Computed values

crystal & symmetry & system & functional & remark & formation energy [eV] \\
\hline
TlBi2Cl7 & P-1 & neutral Cl vacancy (site 5 of 7), 40-atom cell, from the pure elements & r²SCAN & doubtful: it includes the strain energy of another functional's geometry & 2.89 \\
Ti$_{3}$Pd$_{4}$ & #148 & neutral palladium vacancy (V$_{\mathrm{Pd}}$) (8-fold site), 28-atom cell, Ti-rich & r²SCAN & - & 0.50 \\
LiVO2 & I41/amd & neutral O interstitial, 32-atom cell, from the pure elements & GGA-PBEsol & doubtful: two programs disagree under PBEsol & 1.87 \\
Ge$_{5}$Si & #4 & neutral germanium vacancy (V$_{\mathrm{Ge}}$) (site 4 of 5), 24-atom cell, Si-rich & DFT-LDA & doubtful: it includes the strain energy of another functional's geometry & 2.48 \\